Simulation summary

| Compound | Symmetry | System | Theory | Remark | Result |
|---|---|---|---|---|---|
| antiparallel bilayer of GaSe-type AlS on PtS2 with its upper layer shifted 7/12 of the cell's long diagonal from AbC CbbC stacking | - | labels start at the bottom plane, anions in upper case, common lattice imposed by strain, AbC AccA falls at 1/3 | r2SCAN+rVV10 | not checked against measurements | energy relative to AbC AccA stacking 9.56 meV per unit cell; d_int (distance between the layers' facing atomic planes) 3.186 Å; Δφ (electrostatic potential in vacuum, above minus below) 142.4 mV |
| gaseous SnH2(OH) | - | name: dihydrido(hydroxo)tin | binary-encounter-Bethe (BEB) theory on G0W0 levels//ωB97X-D3(BJ) | not checked against measurements | total EI cross section (70 eV) 6.98 Å²; total EI cross section (100 eV) 6.67 Å²; total EI cross section (200 eV) 5.17 Å²; total EI cross section (500 eV) 2.99 Å²; total EI cross section (1000 eV) 1.80 Å² |
| hydroxylated bixbyite Y2O3(111) surface with 3.1 bridging OH groups per nm² | - | Cl atom (bonded to 3 Y of the surface) of reacted SiMe3Cl (split into C3H9Si (on O) and Cl (on Y)), θ = 0.52 nm⁻² | PBEsol ΔSCF on r2SCAN+rVV10 geometries | not checked against measurements; other products may be lower | Cl 2p3/2 binding energy minus that of Cl bonded to Si in gaseous SiMe3Cl -2.99 eV |
| baddeleyite-type HfO2 | - | S–Cu defect pair (S_{O}–Cu_{i}), ground-state configuration in each charge state | DD-r2SCAN | not checked against measurements | (1-/1+) charge transition level above the VBM 5.35 eV; dε(+1/-1)/dP, referenced to the VBM 53 meV/GPa; rate of change with pressure of EC − ET for the (+1/-1) level -45 meV/GPa |
| Si30B8O72 model of borosilicate glass with four B for every 15 Si | - | reaction B-O + HCl → B-Cl + H-O of one molecule with one B-O bond, single bond site chosen for a low-lying transition state (B–O, 1.36 Å), B attacked with 3 O bonded, O leaving with 1 B and 1 Si bonded at 138° to the bond, molecule in place but unreacted | r2SCAN+rVV10 | the glass is a bond-switching model | q_Bader(attacked B) 2.44 e; q_Bader(leaving O) -1.63 e; net Bader charge on the reacting molecule's Cl -0.33 e; net atomic charge of the transferred H from Bader analysis 0.34 e |
| O vacancy with added H and OH near the interface of Si4O5N2 on Si(001) | - | 0.3 Å into the a-Si4O5N2 from interface 1 | r2SCAN meta-GGA | one site in one model; a lower structure may be missing; its depth differs with its charge; not checked against measurements | reaction energy for passivation exchanging atoms with gas-phase H2 and O2, Fermi level at mid-gap of Si, exothermic negative -4.14 eV; passivation reaction energy (negative if exothermic) from H2O (Fermi level at mid-gap of Si) -1.66 eV |
| 4H-SiC | - | B–C defect pair (BSi–CSi), ground-state configuration in each charge state | r2SCAN meta-GGA | not checked against measurements | algebraically smallest eigenvalue of Pij, the elastic dipole tensor, in the +1 charge state with EF at the valence-band edge (positive if the crystal expands) -24.0 eV; intermediate principal double-force moment of the defect (elastic dipole, positive = expansive), charge +1, Fermi level at the top of the valence band -19.1 eV; most positive principal value of the elastic dipole tensor for charge state +1, Fermi level pinned at the VBM (positive for an expansive defect) -11.4 eV |
| oxygen monovacancy in the near-interface region of HfO2/SiO2 on (001) Si0.75Ge0.25 under Si-matched in-plane strain | - | 2.6 Å into the amorphous SiO2 from interface 1, the upper (001) face of Si0.75Ge0.25 against SiO2, total charge 0, reaction: among the atoms of Si-Si + HF, a step that breaks F-H and forms Hf-O, O-Hf, Si-H and Si-F | r2SCAN+rVV10 + transition-state theory with a kT/h prefactor | one path at one site in one model; a more direct path may be much lower; not checked against measurements | base-10 logarithm of the reverse rate constant (s⁻¹) including zero-point energy at 125 °C -41.4; base-10 logarithm of the reverse rate constant (s⁻¹) including zero-point energy at 400 °C -19.0 |
| amorphous HfO2 on an amorphous InGa3Zn2O8 substrate | - | added N atom (bonded to 2 Ga at 1.90 to 1.99 Å, 1 Zn at 1.95 Å and 1 Hf at 2.39 Å; 0.7 Å into the amorphous InGa3Zn2O8 from the interface) at an O vacancy with 2 N in place of 2 O beside it (charge 0; 0.2 Å into the amorphous InGa3Zn2O8 from the interface) in a stack | r2SCAN ΔSCF on HSE06 geometries | atoms' shifts narrowly missed their lab check; one small model of the interface; includes a wider rearrangement of the stack; atoms move off their sites | N 1s core-level binding energy referenced to the a-InGa3Zn2O8 VBM (calibrated against one experimental line) 394.99 eV |
| a-InGaZnO4 surface at a coverage of 6.9 OH/nm² | - | band of the bend of OH bonded to Ga and In (the lower in wavenumber of 2 such; one mode per cell) at the reacting site after the step O-Si(SiCl3)Cl2* + H2O → O-Si(SiCl3)Cl(OH)* + HCl (earlier: Si2Cl6 binds at O-H and loses Cl as HCl; SiCl3 = trichlorosilyl), supercell cross-section 1.2 nm² | rev-vdW-DF2 | not checked against measurements; one small patch, and a learned potential made the glass; the product may have lower forms | absolute IR intensity A per cell (E-field perpendicular to the surface) 24 km/mol |
| Ga3AlP4 | P-43m | N at an interstitial site (N_{i}), ordered phase of the alloy | HSE06 hybrid DFT | a lower state may be missing; this method missed its lab check | acceptor ionization energy (1-/0) 1.26 eV; (1-/0) charge transition level below the CBM 1.03 eV |
| dissociation of Zn(Me-amd)(C2H5)* into Zn(Me-amd)* and C2H5* on Co(0001) | - | Me-amd: N,N'-dimethylacetamidinate | RPBE//rev-vdW-DF2 | an earlier saddle may be higher; a reactant or product has no intact minimum | TS energy vs. gas-phase reactant 1.54 eV |
| zinc-blende GaP | F-43m | S migration by the vacancy mechanism, path: the lowest for long-range travel, on P's site, paired with a vacancy of P, charge -2 | HSE06 hybrid DFT | a rival form or path lies close; not checked against measurements | minimum eigenvalue of ΔPij = Pij(saddle) − ⟨Pij(ground state)⟩, averaged over orientations, P being the elastic dipole tensor (positive for expansion) -22.9 eV; ΔP2 (ΔP1 ≤ ΔP2 ≤ ΔP3), principal values of the saddle-point elastic dipole minus the orientation-averaged ground-state dipole, positive = expansive 6.4 eV; largest principal value of the saddle-point elastic dipole tensor relative to the orientationally averaged ground-state dipole tensor (positive for lattice expansion) 8.9 eV |
| HCOOH(ad) → HCOO(ad) + H(ad) on EtCp/Rh(211) (EtCp precoverage 1.7 × 10¹⁴ cm⁻²) | - | cell cross-section 1.78 nm^2 | rev-vdW-DF2 | this method missed its lab check on clean surfaces' barriers; any barrier to entering the layer is left out | TS energy vs. gas-phase reactant -0.75 eV |
| a single Mn adatom on monolayer MoTe2 | - | - | transition-state theory on rev-vdW-DF2 with r2SCAN+rVV10's prefactor | the same calculation in r2SCAN+rVV10 missed its lab check on barriers; a closer site of lower spin may have been missed | hop frequency per pathway in the easiest direction at 25 °C 3e+09 s⁻¹; hop frequency per pathway in the easiest direction at 100 °C 1.3e+10 s⁻¹; hop frequency per pathway in the easiest direction at 250 °C 7e+10 s⁻¹; hop frequency per pathway in the easiest direction at 400 °C 1.8e+11 s⁻¹ |
| interstitially incorporated Ti in amorphous AlN | - | charge state q = 0, lowest-energy site per supercell, averaged over supercells | r2SCAN meta-GGA | a learned potential made the glass | Bader charge on the Ti atom 1.43 e; M_tot 1.3 μ_B |
| interstitial hydrogen near the interface between Al2O3 and Ge(001) | - | 0.3 Å into the Ge from interface 2, the lower (001) face of Ge against Al2O3, bonded to 1 O at charge +1, bonded to 1 O at charge -1, Fermi level at the VBM of Ge, against H2 molecules | HSE06 hybrid DFT | one site in one model; not checked against measurements | formation energy for a defect charge of +1 -0.59 eV |
| amorphous oxide with a metal composition of In:Ga:Zn = 2:3:1 | - | In atom (neighbours O at 2.05, 2.10, 2.12, 2.13 and 2.21 Å; nearest metal Ga at 3.04 Å; 4.11 Å from the defect) at an O vacancy (charge +1; the missing O was bonded to 1 In and 2 Ga; nearest metals Ga at 1.8 Å, In at 2.0 Å, Ga at 2.2 Å, Zn at 3.0 Å and In at 3.2 Å) | HSE06 on r2SCAN geometries | not checked against measurements; a learned potential made the glass; this method's Ga and In couplings were 30 to 70% too small in two measured radicals; the isotropic part lacks core polarization; this form is never the stable one in HSE06 | isotropic hyperfine constant A_iso of ¹¹⁵In 50.8 MHz; ¹¹⁵In hyperfine coupling tensor principal component (smallest in magnitude) 47.9 MHz; intermediate-magnitude principal value of the ¹¹⁵In hyperfine tensor 48.7 MHz; principal ¹¹⁵In hyperfine coupling constant of greatest magnitude 55.7 MHz |
| transition state of the gas-phase ligand metathesis of BCl2CH3 with Al(CH3)3 yielding BCl(CH3)2 and Al(CH3)2Cl | - | along the singlet reaction coordinate | ωB97X-D3(BJ) | - | magnitude of the imaginary wavenumber 242 cm-1; Hirshfeld charge of the first reactant fragment 0.12 e |
| S-site-doped 2H-MoS2 (P63/mmc) with an atomic ratio Te/(S + Te) of 1% (3.7×10²⁰ cm⁻³) | - | non-SOC calculation, bulk layered phase, ordered array of charge-neutral dopants, undoped lattice constants from r2SCAN+rVV10 | r2SCAN on r2SCAN+rVV10 geometries | the same calculation in HSE06 missed its lab check | computed change in Eg with doping (host-like valence edge to host-like conduction edge) -0.017 eV |
| Ir(CH2CHCH2)3* + H* → Ir(CH2CHCH2)2* + CH3CHCH2* step on the (100) surface of Ir | - | - | optB88-vdW//rev-vdW-DF2 | this method puts whole depositions too far uphill | reaction energy with each species adsorbed separately -3.58 eV |
| GaAs | F-43m | beryllium interstitial at the Ga-core 30-degree Shockley partial, Burgers vector 1/6⟨112⟩, line along ⟨110⟩, glide plane (111), core structure: glide set, with its core atoms paired along the line, one defect per 16.0 Å of line | r2SCAN meta-GGA | not checked against measurements | ε(+2/0) − E_VBM in the bulk 0.55 eV |
| aqueous-phase Si–N bond breaking by HF in silicon nitride modeled by the Si(NH2)2(OH)-NHSiH3 cluster | - | 1 M etchant, 2 more waters treated explicitly, associative channel | r2SCAN-D4/SMD//B3LYP-D4 | this method missed its lab check; in ωB97M-V/SMD it lies below a neighboring minimum, so is no barrier from that side | relative free energy of the second transition structure (H transfer) at 25 °C, with the sum of the isolated reactants set to zero -15.0 kJ mol⁻¹; free energy of the H-transfer transition state TS3 relative to the isolated reactants at 25 °C -21.6 kJ mol⁻¹; Gibbs free energy of TS5 (H transfer) relative to the separated reactants at 25 °C -35.4 kJ mol⁻¹ |
| intermediate in the aqueous oxidation of the Si-Si bond of Si(OH)F-Si on an edge of a ten-atom cage cut from silicon and capped with H, as on a (100) face (a cluster model of silicon) by ClO⁻ | - | 3 further explicit waters, etchant at 1 mol/L, multistep oxidation; at this point: adduct | B3LYP-D4/C-PCM | - | Si–Si(leaving group) distance 2.392 Å |